We ran r²SCAN on a (001) slab of Co4P4Sc3 (Immm) and found that its γ_surf is 1.6 J/m2. When a (310) slab of NbOZr3 (Pm-3m) is calculated with r²SCAN, the γ_surf is 1.9 J/m2. When the (001) surface of Y4HfN5 (I4/m) is calculated with r²SCAN, the γ_surf is 1.2 J/m2. When a (10-12) slab of GeN2Zr3 (P63/mmc) is calculated with r²SCAN, the γ_surf is 1.7 J/m2. We ran r2SCAN+rVV10 on a (0001) slab of As2GeTe4 (R-3m) and found that its γ_surf is 0.2 J/m2. When the (24-1) surface of Ag8In7IrTe8Se8 (C2) is calculated with r2SCAN+rVV10, the γ_surf is 0.5 J/m2. When a (310) slab of FeGaMn4 (C2/m) is calculated with r²SCAN, the γ_surf is 1.8 J/m2. We ran r²SCAN on a (1-10) slab of Ni7Ta3 (P-1) (no spin) and found that its γ_surf is 2.6 J/m2. We ran r²SCAN on a (110) slab of NbPdTi2 (P4/mmm) and found that its γ_surf is 2.1 J/m2. When the (100) surface of CuGa5Se8 (C2) is calculated with r²SCAN, the γ_surf is 0.5 J/m2. When a (10-13) slab of La3S2Te (P-3m1) is calculated with r²SCAN, the γ_surf is 0.7 J/m2. When a (121) slab of Mg8PdPt2 (Immm) is calculated with r²SCAN, the γ_surf is 1.0 J/m2.